First-principles data

Calculations on gaseous WCl⁺ (quintet, cation of: tungsten monochloride) with ωB97X-D3(BJ) yield a W-Cl internuclear distance of 2.157 angstrom. With ωB97X-D3(BJ), we obtain for gaseous WCl(OH)⁺ (quartet, cation of: chloro(hydroxo)tungsten) a W-Cl internuclear distance of 2.187 angstrom, a W-O internuclear distance of 1.795 angstrom and a chlorine–tungsten–oxygen angle of 156 °. Calculations on the WCl5···CH3CH(CH3)OH reactant complex on the gas-phase protonolysis pathway to W(CH3CH(CH3)O)Cl4 + HCl (in the doublet electronic state) with ωB97X-D3(BJ) yield a scissile W–Cl bond distance of 2.33 angstrom, a W-Cl MBO (bond broken on reaction) of 1.01, a scissile H–O bond distance of 0.97 angstrom, a H-O MBO (bond broken on reaction) of 0.91, a W–O distance (bond formed in the reaction) of 2.17 angstrom and a Mayer bond order of the W–O bond formed in the reaction of 0.41. With ωB97X-D3(BJ), we obtain for gaseous WCl2Br2 (name: dibromodichlorotungsten) a W–Cl interatomic distance (central atom to ligand) of 2.241 angstrom, a W–Br interatomic distance (central atom to ligand) of 2.381 angstrom, a Br–W–Br valence angle of 108 °, a smallest Br–W–Cl valence angle of 109 °, a widest Br–W–Cl angle of 110 ° and a Cl–W–Cl valence angle of 111 °. With ωB97X-D3(BJ), we obtain for the gas-phase ligand-exchange TS for WOCl4 + SiH2Cl2 → WH(O)Cl3 + SiHCl3 (via the spin-singlet route) an interatomic distance R(W-Cl) of the cleaving bond of 2.61 angstrom, a Mayer bond order of the scissile tungsten–chlorine bond of 0.44, an interatomic distance R(Si-H) of the cleaving bond of 1.67 angstrom, a Mayer bond order of the scissile silicon–hydrogen bond of 0.43, an incipient W–H bond distance of 1.80 angstrom and a Mayer bond index for the forming W-H bond of 0.47. Calculations on gaseous WCl3 with PBE0-D3(BJ) yield a W-Cl internuclear separation (center-ligand) of 2.238 angstrom, an intrinsic atomic orbital (IAO) charge of the central W atom of 0.95 e and a Bader partial charge on the W centre of 1.61 e. Calculations on the transition state of the gas-phase ligand exchange WCl6 + BH3 → WHCl5 + BH2Cl (singlet path, step 1 of 2) with ωB97X-V yield a scissile W–Cl bond distance of 2.42 angstrom, a W-Cl MBO (bond broken on reaction) of 0.77, a scissile B–H bond distance of 1.21 angstrom, a B-H MBO (bond broken on reaction) of 0.86, a W–H distance (bond formed in the reaction) of 2.89 angstrom and a Mayer bond order of the W–H bond formed in the reaction of 0.11. With ωB97X-D3(BJ), we obtain for the reactant-complex minimum on the gas-phase potential energy surface for WCl5 + Si(NH2)(OSiH3)3 → W(NH2)Cl4 + SiCl(OSiH3)3 (doublet; second reactant: a molecular model of an amino group on oxide; surface modeled: silicon oxynitride) a scissile W–Cl bond distance of 2.34 angstrom, a W-Cl MBO (bond broken on reaction) of 0.97, a scissile Si–N bond distance of 1.78 angstrom, a Si-N MBO (bond broken on reaction) of 0.98, a W–N distance (bond formed in the reaction) of 2.26 angstrom and a Mayer bond order of the W–N bond formed in the reaction of 0.49. Calculations on the gas-phase insertion reaction of SiH2 with WOCl4 giving WO(SiH2Cl)Cl3 with ωB97X-D3(BJ) yield a W···Cl distance for the cleaved bond in the product of 3.48 angstrom, a MBO(W···Cl) for the cleaved bond in the product of 0.07, a length of the newly formed W–Si bond in the product of 2.55 angstrom, a Mayer bond order of the product's new tungsten–silicon bond of 0.84, a length of the newly formed Si–Cl bond in the product of 2.06 angstrom and a Mayer bond order of the product's new silicon–chlorine bond of 1.11. Calculations on the precursor complex in the gas-phase ligand metathesis of WCl6 with AlH3 giving WHCl5 and AlH2Cl (spin multiplicity 1) with ωB97X-D3(BJ) yield a scissile W–Cl bond distance of 2.40 angstrom, a W-Cl MBO (bond broken on reaction) of 0.80, a scissile Al–H bond distance of 1.60 angstrom, an Al-H MBO (bond broken on reaction) of 0.94, a W–H distance (bond formed in the reaction) of 3.87 angstrom and a Mayer bond order of the W–H bond formed in the reaction of 0.00.